Compound, Symmetry, Method, Shear modulus [GPa], Young's modulus [GPa]
NiSbAsO4, Pmc2_1, r2SCAN+U, 28, 73